Simulation summary

1. Sc2PdCu2, thin (110)-oriented layer, ≈12-Å-thick layer, indices in the ordered crystal's lattice basis: GGA-PBEsol E_vac − E_F 3.82 eV
2. RhPt2Cu2Ni3 (C2/m): HISS density of states within about 0.4 eV of the Fermi energy 0.591 states/eV per atom
3. NbAu2 (P6/mmm), Sn_Au defect, site fraction 1/18: GGA-PBEsol density of states within about 0.4 eV of the Fermi energy 0.589 states/eV per atom
4. PbF3 (Fm-3m): HSE06 calculated minimum direct energy gap 4.194 eV
5. alpha-Nb2C (Pnma), Pb_Nb defect (site 2 of 2), site fraction 1/16: r²SCAN a 11.07 Å, b-axis length 3.116 Å, lattice constant c 4.991 Å, mean distance between the dopant and its 3 nearest neighbours 2.501 Å, ΔV/V (per-atom volumes) 1.891 %
6. Ag3Al(100) surface (C2/m), 6.0-Å-thick slab: r²SCAN surface energy 1.10 J/m2
7. Sr2NiO3Cl(100) surface (P4/nmm), 3.8-Å-thick slab: r2SCAN+rVV10 magnetization M 0.15 Bohr magnetons per atom
8. hexagonal MoTe2, vanadium incorporated on the Mo sublattice, site fraction 1/8: r2SCAN+rVV10 substitution energy E_sub 0.02 eV
9. Sr2Pd3GaGe4 (C222), K substituting for Sr, 1 in 6: GGA-PBEsol a 6.090 Å, b-axis length 6.087 Å, lattice constant c 10.55 Å, mean distance between the dopant and its 16 nearest neighbours 3.354 Å, ΔV/V (per-atom volumes) 0.289 %
10. CaY6Se8 (Fm-3m), neutral B_i defect, 60-atom simulation cell: HSE06 (remark: doubtful) density of states within about 0.4 eV of the Fermi energy 0.293 states/eV per atom
11. Ga5N2P2Sb(11-20) surface (R3m), 5.5-Å-thick slab: HSE06 calculated band-gap energy 0.67 eV
12. CdHg2Zn2Se5(100) surface (I-4m2), 4.2-Å-thick slab: HISS ionization potential (IP) 6.22 eV